{"compound": "amorphous InGaZnO4 with 6.9 OH per nm²", "system": "reaction O-AlEt2* + H2O → O-AlEt(OH)* + C2H6 (co-reactant's ligand exchange; following O-H* + AlEt3 → O-AlEt2* + C2H6; the grafted Al is bonded to one O and one OH of the surface), 1.16 nm² cell", "method": "r2SCAN+rVV10", "remark": "one patch of a glass that a learned potential made; the reference surface relaxed to a lower form", "Al–O distance for the bond formed in the reaction, in the product [Å]": 1.74, "H–O distance for the bond formed in the reaction, in the product [Å]": 0.98}
{"compound": "hydroxylated α-Al2O3(0001), with 15.3 bridging OH per nm²", "system": "reaction (O)2AlEt* + H2O → (O)2Al(OH)* + C2H6 (co-reactant's ligand exchange; following O-H* + AlEt3 → O-AlEt2* + C2H6 and then O-H* + O-AlEt2* → (O)2AlEt* + C2H6; the grafted Al is bonded to one Al, two O and one OH of the surface), 1.37 nm² cell", "method": "r2SCAN+rVV10", "Al–O distance for the bond formed in the reaction, in the product [Å]": 1.70, "H–O distance for the bond formed in the reaction, in the product [Å]": 0.97}
{"compound": "OH-terminated amorphous SiO2 (4.1 OH/nm²)", "system": "reaction O-H* + (O)2AlEt* → (O)3Al* + C2H6 (later ligand exchange; following O-H* + AlEt3 → O-AlEt2* + C2H6 and then O-H* + O-AlEt2* → (O)2AlEt* + C2H6; the grafted Al is bonded to two O of the surface), in-plane supercell area 1.45 nm²", "method": "r2SCAN+rVV10", "remark": "may be largely strain; one patch of a glass that a learned potential made", "Al–O distance for the bond formed in the reaction, in the product [Å]": 1.72}